With ωB97X-D3(BJ), we obtain for IrH(acac)(CH3) formation from Ir(acac) and CH4 via gas-phase oxidative addition (acac: acetylacetonate) a reaction entropy at 298 K and 1 bar of -131.2 J/(mol K) and a zero-point contribution to the reaction enthalpy of -1.1 kJ/mol.
Calculations on the gas-phase protolysis MoF5 + CH3OH → Mo(CH3O)F4 + HF with ωB97X-D3(BJ) yield a reaction entropy at 298 K and 1 bar of -21.4 J/(mol K) and a zero-point contribution to the reaction enthalpy of -4.6 kJ/mol.
With PBE0-D3(BJ), we obtain for the gas-phase reaction Ge(C5Me5)2 → Ge(C5Me5) + C5Me5 (remark: not checked against measurements) a reaction entropy at 298 K and 1 bar of 183 J/(mol K).
With ωB97X-D3(BJ), we obtain for the protonolysis reaction ReCl5(g) + HCOOH(g) → Re(HCOO)Cl4(g) + HCl(g) a reaction entropy at 298 K and 1 bar of -25.8 J/(mol K) and a zero-point contribution to the reaction enthalpy of -10.0 kJ/mol.
Calculations on the gas-phase reaction between SiBr4 and SiHCl yielding the insertion product SiHBrClSiBr3 with ωB97X-D3(BJ) yield a reaction entropy at 298 K and 1 bar of -151.0 J/(mol K) and a zero-point contribution to the reaction enthalpy of 10.7 kJ/mol.
With ωB97X-D3(BJ), we obtain for the gas-phase ligand exchange SiH2(OCH3)2 + SiH4 → SiH3OCH3 + SiH3OCH3 a reaction entropy at 298 K and 1 bar of 28.9 J/(mol K) and a zero-point contribution to the reaction enthalpy of 1.5 kJ/mol.
With ωB97X-D3(BJ), we obtain for the protonolysis reaction Ga(C2H5)I2(g) + HI(g) → GaI3(g) + C2H6(g) a reaction entropy at 298 K and 1 bar of -14.9 J/(mol K) and a zero-point contribution to the reaction enthalpy of 13.2 kJ/mol.
With ωB97X-D3(BJ), we obtain for the protonolysis reaction RuOClF3(g) + HCl(g) → RuOCl2F2(g) + HF(g) a reaction entropy at 298 K and 1 bar of -2.9 J/(mol K) and a zero-point contribution to the reaction enthalpy of 3.9 kJ/mol.